Calculated properties

Q: What does HSE give for P on In's site next to a vacancy of In in zinc-blende InP (F-43m) (charge 0, spin 1/2, about Cs symmetry, nucleus: In with 4 P at 2.55 to 2.58 Å, 2.55 Å from the atom with the most spin, mean of 2 alike) (remark: a lower, rearranged state exists; the isotropic part lacks core polarization)?
A: The A(¹¹⁵In) principal value (smallest in magnitude) is -90.2 MHz, the ¹¹⁵In A-tensor principal component (middle in magnitude) is -96.0 MHz and the largest-magnitude principal value of the ¹¹⁵In hyperfine tensor is -102 MHz.

Task: estimate the HSE result for the N_O-Ti_In complex in bixbyite In2O3 (charge +3, spin 1/2, on the In site with 6 O at a mean 2.19 Å, about C1 symmetry, nucleus: In with 5 O at 2.11 to 2.18 Å, 2.63 Å from the atom with the most spin) (remark: the isotropic part lacks core polarization).
Answer: A(¹¹⁵In) principal value (smallest in magnitude) -25.4 MHz, ¹¹⁵In A-tensor principal component (middle in magnitude) -45.7 MHz and largest-magnitude principal value of the ¹¹⁵In hyperfine tensor -47.0 MHz

Task: estimate the HSE result for the In_Ga-Mg_Ga complex in beta-Ga2O3 (C2/m) (charge +1, spin 1, on the Ga site with 6 O at a mean 2.00 Å and the Ga site with 6 O at a mean 2.00 Å, about C1 symmetry, nucleus: In with 6 O at 2.07 to 2.20 Å, part of the defect, 3.66 Å from the atom with the most spin) (remark: the isotropic part lacks core polarization).
Answer: A(¹¹⁵In) principal value (smallest in magnitude) -3.00 MHz, ¹¹⁵In A-tensor principal component (middle in magnitude) -3.75 MHz and largest-magnitude principal value of the ¹¹⁵In hyperfine tensor -4.01 MHz